{"compound": "Y3MgRhPt2Zn2", "space_group": "Amm2", "method": "r2SCAN meta-GGA", "Re εr at 633 nm wavelength": -7.5, "ε2 at 633 nm": 14}